compound  space group  theory  remark  formation energy [eV/atom]  lab value
Hf5Bi4  I4/m  BEEF-vdW  doubtful: it includes the strain energy of another functional's geometry  -0.1  -
Cu2GeTe3  Cmc21  AM05  doubtful: it includes the strain energy of another functional's geometry  0.0  Cu2GeTe3 (phase not stated): formation enthalpy -92 kJ/mol (298 K, EMF)
CoRh2SeS3  R-3m  SevenNet-0 (machine-learned potential)  -  -0.4  -
KIBr2  R-3m  GGA-PBEsol  -  -1.1  -
Ga12Sn3Sb6Te2S  Fmm2  GGA-PBEsol  -  -0.1  -
Cr2Co2NiPt3  Fmmm  PET-OMat-S (machine-learned potential)  -  -0.1  -
Zr3SnO8  I-42m  MACE-MPA-0 (machine-learned potential)  -  -3.0  -
MgCd4S3TeSe  Pm  PBEsol+D3(BJ)  doubtful: it includes the strain energy of another functional's geometry  -0.6  -
As2Sb2Te2Se  P21/m  mBEEF  doubtful: it includes the strain energy of another functional's geometry  0.0  -
Sr2CdPAs  Cmc21  HSE  -  -1.1  -
NbPtS2TeSe  P1  r2SCAN+D3(BJ)  -  -0.7  -
CaCuCl4  I4/mcm  PET-OMat-S (machine-learned potential)  -  -1.6  -